Simulation summary

ordered ZnS0.25Se0.5Te0.25 (Pmm2) | DFT-LDA | theoretical direct band gap: 1.038 eV